At the hybrid DFT (HSE06) level, orthorhombic SrSc2S3O [Cmc21, No. 36] (+2.25% biaxial strain in the (001) plane) shows a calculated direct gap Eg,dir of 2.513 eV, a strain energy Es of 6.810 meV atom⁻¹ and an avg. in-plane stress (+ = tension) of 2.143 GPa.
At the PET-OMat-S (machine-learned potential) level, orthorhombic Al4N3P [Amm2, No. 38] shows a G_VRH of 76.81 GPa, a Hill-averaged Young's modulus of 194.9 GPa, a Poisson's ratio νH in the Hill approximation of 0.269, a HV (empirical estimate) of 11.60 GPa, a polycrystalline longitudinal sound velocity of 9.121 km s⁻¹ and a polycrystalline transverse sound velocity of 5.130 km s⁻¹.
At the TPSS level, tetragonal TiMoRu2 [P4/mmm, No. 123] (-1.6% biaxial strain in the (100) plane) shows a calculated band gap of 0.00 eV.
At the r2SCAN+SOC level, hexagonal PtAg3 [P63/mmc, No. 194] (started as Cmcm) shows a volume of 18.2 Å³ per atom.